crystal & symmetry & system & theory & calculated band gap Eg [eV] \\
\hline
Y3Sc2InN6 & No. 65 & (010) facet, 14.2 Å thin film & DFT-PBEsol & 0.3 \\